[r²SCAN on r²SCAN+rVV10 geometries] alpha-quartz SiO₂(0001) bearing 9.7 geminal silanol groups per square nanometer, surface O atom (bonded to H and Si, and to Si of the adsorbate; donating an H bond to O; 0.1 Å below the adsorbate-free surface's top heavy atom) beside intact adsorbed SiH2, coverage = 0.70/nm2: Bader charge of O (ground state) = -1.58 e, Bader charge of O (with the core hole, counting its charge) = -0.95 e
[r²SCAN on r²SCAN+rVV10 geometries] clean monoclinic HfO₂(1̄11) surface, surface O atom (bonded to 2 Hf, and to Ti of the adsorbate; level with the adsorbate-free surface's top heavy atom; one of 2 alike) beside the adsorbed product of the step TiCl3* → TiCl2* + Cl* (earlier: TiCl4 dissociates at its bond to Cl), coverage = 0.76/nm2 (remark: the product may have lower forms): Bader charge of O (ground state) = -1.22 e, Bader charge of O (with the core hole, counting its charge) = -0.77 e, range of the initial-state O 1s shifts over the like atoms (highest less lowest) = 0.09 eV
[r²SCAN] HfZrO4 in Pc, Sc on Hf's site next to Ta on Hf's site, polar orthorhombic phase, Hf and Zr in alternate (001) planes, charge 0, atom: O with 1 Ta at 2.00 Å, 2 Zr at 2.12 to 2.25 Å and 1 Sc at 2.42 Å, 2.0 Å from the defect: Bader charge of O (ground state) = -1.28 e, change in the Bader charge of O (from the perfect crystal) = 0.06 e
[r²SCAN on r²SCAN+rVV10 geometries] hydroxylated monoclinic ZrO2(-111), with 2.3 terminal OH, 2.3 bridging OH and 2.3 H2O per nm², surface O atom (bonded to H and Zr, and to Zn of the adsorbate; 0.3 Å below the adsorbate-free surface's top heavy atom) beside the adsorbed product of the step O-H* + ZnEt2 → O-ZnEt* + C2H6, coverage 0.75 per nm² (remark: the product may have lower forms): Bader charge of O (ground state) = -1.29 e, Bader charge of O (with the core hole, counting its charge) = -0.84 e
[r²SCAN on r²SCAN+rVV10 geometries] bare α-Al₂O₃ (11̄02) substrate, O atom (bonded to C, and to Al of the surface; accepting an H bond from O) of intact adsorbed acetylacetone (enol), coverage = 0.82/nm2 (remark: at best metastable, as a reacted form is lower): Bader charge of O (ground state) = -1.30 e, Bader charge of O (with the core hole, counting its charge) = -0.79 e, adsorbate's gain of Bader electrons with the core hole (which overstates the charge transfer) = 0.20